First-principles data

When NiPtF6 [R-3] (biaxial ε∥ = +0.75%, (0001) plane) is calculated with DFT (LDA), the net spin moment is 0.25 Bohr magnetons per atom. In experiments on unstrained NiPtF6 (LiSbF6 type, R-3), the saturation moment per atom is 0.136 μB (4.2 K, magnetization vs 1/H).
We ran PBE+U on TiMn3P4O16 [Pm] and found that its net spin moment is 0.54 Bohr magnetons per atom.
When WCrN2 [P-3m1] (lattice fixed to that of WMoN2) is calculated with DFT-PBE, the net spin moment is 0.38 Bohr magnetons per atom.
We ran DFT-r2SCAN on HfZr2VO8 [Amm2] and found that its net spin moment is 0.08 Bohr magnetons per atom.
When Lu2TiCoO6 [Fm-3m] (on the lattice of La2TiCoO6) is calculated with DFT-PBEsol, the net spin moment is 0.10 Bohr magnetons per atom.
When BaCrSb2 [I4/mmm] (at a pressure of 4 GPa) is calculated with LAK, the net spin moment is 0.00 Bohr magnetons per atom.
We ran DFT-PBEsol on Ba2CrVS6 [P-3m1] (lattice fixed to that of Ba2TiVS6) and found that its net spin moment is 0.25 Bohr magnetons per atom.
We ran PW91 on Sr2HfRuO6 [I4/m] and found that its net spin moment is 0.20 Bohr magnetons per atom.